{"compound": "isolated neutral Na–Cd atom pair", "system": "Cd → Na (at rest), vs. E_lab, classical scattering on the repulsive part of V(r), lowest state found", "method": "scalar-relativistic r²SCAN", "remark": "not checked against measurements", "nuclear stopping cross section (at 589 eV) [eV Å²]": 596, "nuclear stopping cross section (at 1767 eV) [eV Å²]": 1050, "nuclear stopping cross section (at 5890 eV) [eV Å²]": 1720, "nuclear stopping cross section (at 17669 eV) [eV Å²]": 2440}
{"compound": "isolated neutral Na–Ir atom pair", "system": "Ir → Na (at rest), vs. E_lab, classical scattering on the repulsive part of V(r), lowest state found", "method": "scalar-relativistic r²SCAN", "remark": "not checked against measurements", "nuclear stopping cross section (at 936 eV) [eV Å²]": 642, "nuclear stopping cross section (at 2808 eV) [eV Å²]": 1180, "nuclear stopping cross section (at 9361 eV) [eV Å²]": 2020, "nuclear stopping cross section (at 28083 eV) [eV Å²]": 3040}
{"compound": "an isolated pair of neutral Nb and Te atoms", "system": "lowest electronic state found, classical scattering by the repulsive part of the potential, Te striking Nb at rest, by laboratory energy", "method": "scalar-relativistic r²SCAN", "remark": "not checked against measurements", "nuclear stopping cross section (at 237 eV) [eV Å²]": 648, "nuclear stopping cross section (at 712 eV) [eV Å²]": 1210, "nuclear stopping cross section (at 2373 eV) [eV Å²]": 2200, "nuclear stopping cross section (at 7120 eV) [eV Å²]": 3560}
{"compound": "isolated neutral Rb–I atom pair", "system": "Rb → I (at rest), vs. E_lab, classical scattering on the repulsive part of V(r), lowest state found", "method": "scalar-relativistic r²SCAN", "remark": "not checked against measurements", "nuclear stopping cross section (at 167 eV) [eV Å²]": 474, "nuclear stopping cross section (at 502 eV) [eV Å²]": 847, "nuclear stopping cross section (at 1673 eV) [eV Å²]": 1510, "nuclear stopping cross section (at 5020 eV) [eV Å²]": 2370}
{"compound": "isolated neutral Ti–Re atom pair", "system": "Re → Ti (at rest), vs. E_lab, classical scattering on the repulsive part of V(r), lowest state found", "method": "scalar-relativistic r²SCAN", "remark": "not checked against measurements", "nuclear stopping cross section (at 489 eV) [eV Å²]": 617, "nuclear stopping cross section (at 1467 eV) [eV Å²]": 1230, "nuclear stopping cross section (at 4890 eV) [eV Å²]": 2380, "nuclear stopping cross section (at 14670 eV) [eV Å²]": 3840}
{"compound": "an isolated pair of neutral Ar and Zn atoms", "system": "lowest electronic state found, classical scattering by the repulsive part of the potential, Zn striking Ar at rest, by laboratory energy", "method": "scalar-relativistic r²SCAN", "remark": "not checked against measurements", "nuclear stopping cross section (at 264 eV) [eV Å²]": 418, "nuclear stopping cross section (at 791 eV) [eV Å²]": 720, "nuclear stopping cross section (at 2637 eV) [eV Å²]": 1250, "nuclear stopping cross section (at 7910 eV) [eV Å²]": 1820}
{"compound": "isolated neutral Fe–Rh atom pair", "system": "Rh → Fe (at rest), vs. E_lab, classical scattering on the repulsive part of V(r), lowest state found", "method": "scalar-relativistic r²SCAN", "remark": "not checked against measurements", "nuclear stopping cross section (at 284 eV) [eV Å²]": 477, "nuclear stopping cross section (at 853 eV) [eV Å²]": 929, "nuclear stopping cross section (at 2843 eV) [eV Å²]": 1770, "nuclear stopping cross section (at 8528 eV) [eV Å²]": 2870}
{"compound": "isolated neutral Tc–Pt atom pair", "system": "Tc → Pt (at rest), vs. E_lab, classical scattering on the repulsive part of V(r), lowest state found", "method": "scalar-relativistic r²SCAN", "remark": "not checked against measurements", "nuclear stopping cross section (at 150 eV) [eV Å²]": 330, "nuclear stopping cross section (at 451 eV) [eV Å²]": 672, "nuclear stopping cross section (at 1502 eV) [eV Å²]": 1340, "nuclear stopping cross section (at 4506 eV) [eV Å²]": 2270}
{"compound": "isolated neutral Sn–Os atom pair", "system": "Os → Sn (at rest), vs. E_lab, classical scattering on the repulsive part of V(r), lowest state found", "method": "scalar-relativistic r²SCAN", "remark": "not checked against measurements", "nuclear stopping cross section (at 260 eV) [eV Å²]": 686, "nuclear stopping cross section (at 781 eV) [eV Å²]": 1350, "nuclear stopping cross section (at 2602 eV) [eV Å²]": 2590, "nuclear stopping cross section (at 7807 eV) [eV Å²]": 4400}
{"compound": "an isolated pair of neutral S and Cu atoms", "system": "lowest electronic state found, classical scattering by the repulsive part of the potential, S striking Cu at rest, by laboratory energy", "method": "scalar-relativistic r²SCAN", "remark": "not checked against measurements", "nuclear stopping cross section (at 150 eV) [eV Å²]": 195, "nuclear stopping cross section (at 451 eV) [eV Å²]": 356, "nuclear stopping cross section (at 1505 eV) [eV Å²]": 629, "nuclear stopping cross section (at 4514 eV) [eV Å²]": 890}
{"compound": "an isolated pair of neutral N and As atoms", "system": "lowest electronic state found, classical scattering by the repulsive part of the potential, N striking As at rest, by laboratory energy", "method": "scalar-relativistic r²SCAN", "remark": "not checked against measurements", "nuclear stopping cross section (at 119 eV) [eV Å²]": 75.5, "nuclear stopping cross section (at 356 eV) [eV Å²]": 129, "nuclear stopping cross section (at 1187 eV) [eV Å²]": 198, "nuclear stopping cross section (at 3561 eV) [eV Å²]": 260}
{"compound": "isolated neutral Fe–Bi atom pair", "system": "Bi → Fe (at rest), vs. E_lab, classical scattering on the repulsive part of V(r), lowest state found", "method": "scalar-relativistic r²SCAN", "remark": "not checked against measurements", "nuclear stopping cross section (at 474 eV) [eV Å²]": 765, "nuclear stopping cross section (at 1423 eV) [eV Å²]": 1450, "nuclear stopping cross section (at 4742 eV) [eV Å²]": 2660, "nuclear stopping cross section (at 14226 eV) [eV Å²]": 4390}
{"compound": "isolated neutral Mg–Ru atom pair", "system": "Mg → Ru (at rest), vs. E_lab, classical scattering on the repulsive part of V(r), lowest state found", "method": "scalar-relativistic r²SCAN", "remark": "not checked against measurements", "nuclear stopping cross section (at 124 eV) [eV Å²]": 137, "nuclear stopping cross section (at 372 eV) [eV Å²]": 243, "nuclear stopping cross section (at 1240 eV) [eV Å²]": 397, "nuclear stopping cross section (at 3721 eV) [eV Å²]": 567}
{"compound": "an isolated pair of neutral Ne and Pb atoms", "system": "lowest electronic state found, classical scattering by the repulsive part of the potential, Ne striking Pb at rest, by laboratory energy", "method": "scalar-relativistic r²SCAN", "remark": "not checked against measurements", "nuclear stopping cross section (at 110 eV) [eV Å²]": 67.2, "nuclear stopping cross section (at 329 eV) [eV Å²]": 122, "nuclear stopping cross section (at 1097 eV) [eV Å²]": 206, "nuclear stopping cross section (at 3292 eV) [eV Å²]": 305}
{"compound": "isolated neutral Ti–Cr atom pair", "system": "Ti → Cr (at rest), vs. E_lab, classical scattering on the repulsive part of V(r), lowest state found", "method": "scalar-relativistic r²SCAN", "remark": "not checked against measurements", "nuclear stopping cross section (at 192 eV) [eV Å²]": 272, "nuclear stopping cross section (at 576 eV) [eV Å²]": 511, "nuclear stopping cross section (at 1921 eV) [eV Å²]": 939, "nuclear stopping cross section (at 5762 eV) [eV Å²]": 1370}
{"compound": "an isolated pair of neutral Kr and W atoms", "system": "lowest electronic state found, classical scattering by the repulsive part of the potential, W striking Kr at rest, by laboratory energy", "method": "scalar-relativistic r²SCAN", "remark": "not checked against measurements", "nuclear stopping cross section (at 319 eV) [eV Å²]": 700, "nuclear stopping cross section (at 958 eV) [eV Å²]": 1330, "nuclear stopping cross section (at 3194 eV) [eV Å²]": 2470, "nuclear stopping cross section (at 9582 eV) [eV Å²]": 4110}